First-principles data

With PBEsol, we obtain for K₂Mg₂SbAs (Imma) (remark: doubtful) an ε(0) of 13.
With PBEsol, we obtain for GeSiO₄ (Pmn2₁) an ε(0) of 12.
With PBEsol, we obtain for K4Mg4SbAs3 (I4mm) (remark: doubtful) an ε(0) of 12.
Calculations on MgCd₃F₈ (Pm3̄m) with PBEsol yield an ε(0) of 9.
With PBE, we obtain for Cu3VSeS3 (R3m) an ε(0) of 8.
With PBE, we obtain for Y₄AsO₄Cl (P2/m) (remark: doubtful) an ε(0) of 16.
With PBEsol, we obtain for Sr2TeS (P4/mmm) an ε(0) of 19.
Calculations on α-cesium hydrogen fluoride (I4/mcm) with PBEsol yield an ε(0) of 7.